Compound & Symmetry & Case & Functional & Result & experiment \\
\hline
BaPt2Al2 & P4/nmm, #129 & - & r2SCAN meta-GGA & magnetic moment per atom 0.00 μB per atom & - \\
cubic magnesium peroxide & - & compare: mixture & DFT (PBE) & equilibrium volume V_0 (GGA-PBE) 9.78 A^3/atom; formation energy ΔE_f at the Perdew–Burke–Ernzerhof level -1.676 eV per atom & formation enthalpy = -148.9 kcal/mol, or -2.152 eV/atom (298 K) \\